4H-SiC (space group #186), interstitial C complexed with vanadium at the Si position, 4H polytype, charge +2, spin 1/2, on the quasi-cubic site of Si, about Cs symmetry, nucleus: V with 5 C at 1.78 to 2.13 Å and 3 Si at 2.47 to 2.56 Å, part of the defect and with the most spin
functional: HSE06 hybrid DFT
remark: transition-metal guests' couplings missed their lab check; the orbital term is left out, and may be large
axial ⁵¹V hyperfine coupling b (A∥ = a + 2b): -41.2 MHz